Computed values

According to DFT (LDA), the neutral point defect V_C (site 1 of 2) in Hf4Ti2Al3C3 [C2/c] (24-atom supercell) has a mean density of states in a window of roughly ±0.4 eV centred on EF of 0.483 states/eV per atom.

According to LAK, a neutral Cu vacancy in NiCuAl4 [P-3m1] (24-atom cell) has a mean density of states in a window of roughly ±0.4 eV centred on EF of 0.363 states/eV per atom.

According to PET-OMat-S (machine-learned potential), NbTl2F4 [Fmmm] has a V/N of 24 Å³ per atom.

At the PET-MAD-S 1.6 (machine-learned potential) level, a (11-20)-oriented surface of thallium hexafluoroarsenate [R-3] (film thickness 7.6 Å) shows a surface energy σ of 0.1 J/m².

According to DFT-r2SCAN, a (001)-oriented surface of HgP2 [P43212] (film thickness 14.7 Å) has an E_vac − E_CBM of 3.4 eV.

At the DFT-HSE06 level, the (11-20) surface of CdHgS2 [P3m1] (6.2 Å film) shows an ionization potential of 6.5 eV.

According to DFT-r2SCAN, the point defect Se_Cl in CsClF2 [C2/m] (1 out of 8) has an energy of substitution of 0.4 eV.

According to DFT-r2SCAN, Sc5Ga2Si [Fmmm] has a unit-cell parameter a of 10.16 Å, a b lattice parameter of 10.16 Å and a lattice parameter c of 12.56 Å.

According to EAM (force field), a (100)-oriented surface of MgAgCu2 [I-4m2] (film thickness 3.8 Å) has a surface energy σ of 0.9 J/m².

According to N12, a (10-10)-oriented surface of Ba6PtNi [P-31c] (film thickness 13.2 Å) has a theoretical VBM–CBM gap of 0.0 eV.

At the DFT-r2SCAN level, the neutral point defect V_Mo in Ti2Mo2C3 [R-3m] (28-atom supercell, referenced to the pure elements) shows a defect formation enthalpy ΔHf of 4.1 eV.

At the PET-MAD-S 1.6 (machine-learned potential) level, ordered In0.2Ga0.4Al0.4As [Cm] shows a K0 of 76 GPa.

According to rMS-RPBEl, La substituting for Sc (14-fold site) in Sc3Se [Pnma] (1 in 24) (remark: doubtful: it includes the strain energy of another functional's geometry) has an energy of substitution of 0.4 eV.

According to DFT-PBEsol, the point defect F_C (next to 2 Hf, 1 Mo and 3 Zr) in HfZr2MoC4 [P-1] (1 out of 16) has an energy of substitution of -2.9 eV.

At the DFT-PBEsol level, Ta3VFe4P4 [Pm] shows a mean density of states in a window of roughly ±0.4 eV centred on EF of 0.557 states/eV per atom and a formation energy referenced to the Pnma phases of VFeP and TaFeP of 4.263 meV/atom.

At the DFT-r2SCAN level, Co2AlGe [Fm-3m] shows a unit-cell parameter a of 5.688 Å.

At the DFT-PBEsol level, a (10-10)-oriented surface of NbCoP [P-62m] (film thickness 15.6 Å) shows a mean density of states in a window of roughly ±0.2 eV centred on EF of 1.058 states/eV per atom.

According to TM, V3WAl2C2 [P3m1] (remark: doubtful: it includes the strain energy of another functional's geometry) has an E_f of -0.5 eV per atom.

According to optB88-vdW, a (100)-oriented surface of Ru4Rh5 [I4/mmm] (film thickness 8.0 Å) has a theoretical VBM–CBM gap of 0.0 eV.

According to PBEsol+DMFT, the neutral point defect V_Fe in Sr3ZrFe2O9 [P-3m1] (45-atom supercell) has a largest long-lived d-shell local moment in the paramagnetic state of 3.118 Bohr magnetons and a largest instantaneous d-shell magnetic moment of 3.356 Bohr magnetons.

At the DFT-HSE06 level, the point defect Co_Ni in nickel diphosphide [Pnnm] (1 out of 8) shows a mean density of states in a window of roughly ±0.4 eV centred on EF of 0.108 states/eV per atom.

At the DFT-PBEsol level, K4LiAg3Ti2S8 [P1] shows a V/N of 24 Å³ per atom.

According to SOGGA, a (010)-oriented surface of YScIn2N4 [P21/m] (film thickness 8.3 Å) (remark: doubtful: it includes the strain energy of another functional's geometry) has a surface energy σ of 2.2 J/m².

At the revTPSS level, the neutral point defect V_O (next to 1 Te) in strontium tellurate [C2/c] (24-atom supercell, referenced to the pure elements) (remark: doubtful: it includes the strain energy of another functional's geometry) shows a defect formation enthalpy ΔHf of 1.4 eV.

According to DFT-HSE06, a (100)-oriented surface of TaFePt2 [I4/mmm] (film thickness 3.8 Å) has an electron work function of 4.8 eV.

According to DFT-HSE06, TaWSe3Te [P-6m2] has a mean density of states in a window of roughly ±0.4 eV centred on EF of 0.303 states/eV per atom.

According to DFT-PBEsol, the point defect Si_Fe in LiLa2FeO6 [R-3] (1 out of 4) (remark: not the ground state) has a net μ_spin per cell of 10 Bohr magnetons and a largest local magnetic moment (spin contribution) of 2.213 Bohr magnetons.

At the DFT-HSE06 level, Pt9CuZn2 [P4/mmm] shows a mean density of states in a window of roughly ±0.4 eV centred on EF of 0.605 states/eV per atom.

At the DFT-HSE06 level, a (010)-oriented surface of barium azide [P21/m] (film thickness 6.5 Å) shows a theoretical VBM–CBM gap of 4.9 eV.

At the PET-OMat-S (machine-learned potential) level, V4Rh5 [I4/mmm] shows an E_f of -0.3 eV per atom.

At the r2SCAN+rVV10 level, Ni6SiS2 [I4mm] shows a V/N of 12 Å³ per atom.

At the PET-MAD-S 1.6 (machine-learned potential) level, ZrCuAl [P-6m2] shows a K0 of 106 GPa.